Computed values

Q: What does DFT (PBEsol) give for the solute Cu on the (0001) surface of Ru (space group P63/mmc) (unreconstructed, with the B step (close-packed, with a triangular microfacet), on the vicinal (01-19) surface with terraces 10.5 Å wide on average, between A and B steps in turn, one Cu per 8.1 Å of step, with Cu as an adatom on the terrace, in an hcp hollow) (remark: converged only to about 0.04 eV)?
A: The change in the work function from the clean surface's is -0.15 eV.

Task: estimate the DFT (PBEsol) result for adsorbed atomic H on the (100) surface of Cu (space group Fm-3m) (unreconstructed, with the step along [011], on the vicinal (9 -1 1) surface with terraces 11.4 Å wide, one H per 7.6 Å of step, with H in the terrace's middle, bonded to 4 Cu of the terrace) (remark: converged only to about 0.04 eV).
Answer: change in the work function from the clean surface's -0.02 eV

Q: What does DFT (PBEsol) give for atomic Cl_ads on the (110) face of cubic Mo (space group #229) (step-site Cl bonded to 2 edge Mo, non-reconstructed (5 4 -1) slab, steps ∥ [1-11], 11.5 Å terraces, 8.1 Å of step per adsorbate) (remark: converged only to about 0.04 eV)?
A: The change in the work function from the clean surface's is 0.16 eV.